* orthorhombic NaTa<sub>3</sub>O<sub>8</sub> (Pmmn): SCAN (remark: doubtful: it includes the strain energy of another functional's geometry) formation energy -3.0 eV per atom
* Ca4Ag2PbBi (R-3m): DFT (LDA) (remark: doubtful: it includes the strain energy of another functional's geometry) formation energy -0.6 eV per atom
* GaAlAsSb (R3m): DFT (PBE) formation energy -0.3 eV per atom
* tetragonal SRO (SrRuO<sub>3</sub>) (I4/mcm): DFT (r2SCAN) (remark: doubtful) formation energy -2.0 eV per atom
* hexagonal VPtSi (P-62m): DFT (PBE) (remark: not the ground state) formation energy -0.6 eV per atom
* tetragonal Hg<sub>2</sub>SnSe<sub>4</sub> (I-4): RPBE formation energy -0.4 eV per atom
* WCoPtNi (Pmmm): PET-OMat-S (machine-learned potential) formation energy 0.0 eV per atom
* Ta2WZrSi4 (Pmm2): DFT (PBEsol) (remark: doubtful: it includes the strain energy of another functional's geometry) formation energy -0.3 eV per atom
* monoclinic ZnIn<sub>6</sub>SiN<sub>8</sub> (Pm): MACE-MPA-0+D3(BJ) (machine-learned potential) formation energy -0.2 eV per atom
* monoclinic LiZnGa<sub>2</sub> (P2/m): DFT (PBEsol) formation energy -0.1 eV per atom
* hexagonal ThNiPb (P-62m): DFT (r2SCAN) formation energy -0.4 eV per atom
* SnSi3O8 (R3m): WC (remark: doubtful: it includes the strain energy of another functional's geometry) formation energy -2.3 eV per atom
* rhombohedral ZnIn<sub>2</sub>GeO<sub>6</sub> (R-3): SevenNet-l3i5 (machine-learned potential) formation energy -1.5 eV per atom
* cubic PtAu (Pm-3m): rSCAN formation energy 0.1 eV per atom
* trigonal Cr<sub>3</sub>ZrCN<sub>3</sub> (P3m1): DFT (PBEsol) formation energy -0.5 eV per atom
* orthorhombic Sn<sub>5</sub>ZnO<sub>6</sub> (Pmm2): optB88-vdW (remark: doubtful: it includes the strain energy of another functional's geometry) formation energy -1.4 eV per atom